{"compound": "YPdAg2", "space_group": "I4/mmm", "method": "DFT-r2SCAN", "formation energy per atom [eV atom⁻¹]": -0.48}
{"compound": "RuZn15", "space_group": "P-6m2", "method": "DFT-r2SCAN", "volume per atom [Å3/atom]": 13.9}
{"compound": "NaAc2PtO6", "space_group": "P21/c", "method": "DFT-HSE06", "theoretical smallest direct band-gap energy Eg,dir [eV]": 0.99}
{"compound": "Sr3Ca4Sn4", "space_group": "Immm", "method": "DFT-r2SCAN", "bandgap pressure coefficient αP [meV/GPa]": 34.6, "theoretical band-gap deformation potential dE_g/d ln V [eV]": -1.09, "theoretical change in the smallest direct energy gap per unit volumetric strain [eV]": -1.09, "hydrostatic bulk modulus [GPa]": 31.5}
{"compound": "CaIr2Ga9", "space_group": "P6/mmm", "method": "DFT-r2SCAN", "volume per atom [Å3/atom]": 18.3}
{"compound": "Co2RhGa3", "space_group": "P4/mmm", "method": "DFT-r2SCAN", "perceptual lightness L*": 75, "colour parameter a*": 0.00, "CIE 1976 b* coordinate": 7, "chroma C*": 7}
{"compound": "CoGeTeO6", "space_group": "P-31c", "method": "DFT-HSE06", "theoretical bandgap [eV]": 3.54}
{"compound": "Ni2GaGe3", "space_group": "C2221", "method": "DFT-r2SCAN", "absorption cross section per particle volume (C_abs/V) for a small sphere immersed in water, 400 to 700 nm [μm²/μm³]": 11, "absorption cross section per particle volume (C_abs/V) for a small sphere immersed in water, 700 to 1350 nm [μm²/μm³]": 4.3}
{"compound": "MoMn2Pt9", "space_group": "P4/mmm", "method": "DFT-r2SCAN", "shortest Mn–Pt distance [Å]": 2.74, "shortest Mo–Pt distance [Å]": 2.75, "shortest Pt–Pt bond length [Å]": 2.75}
{"compound": "Nb2CSb2", "space_group": "R-3m", "method": "r²SCAN+rVV10", "Im ε_inter at ħω = 0.5 eV": 29, "Im ε_inter at ħω = 0.75 eV": 44, "Im ε_inter at ħω = 1 eV": 35, "Im ε_inter at ħω = 1.25 eV": 20, "Im ε_inter at ħω = 1.5 eV": 19, "Im ε_inter at ħω = 2 eV": 23}
{"compound": "LaBe13", "space_group": "Fm-3c", "method": "DFT-r2SCAN", "volume per atom [Å3/atom]": 10.1}
{"compound": "Sr2CuZn4Ga3", "space_group": "P-4m2", "method": "DFT-r2SCAN", "perceptual lightness L*": 83, "colour parameter a*": -6, "CIE 1976 b* coordinate": 7, "chroma C*": 9}